First-principles data

HSE06 gives CoMgMn3O8 (P63mc) (remark: not the ground state; doubtful: it includes the strain energy of another functional's geometry) an energy of mixing ΔE_mix (reference states: Mg2Mn3O8 and Co2Mn3O8, both in space group P63mc) of -68.39 meV atom⁻¹.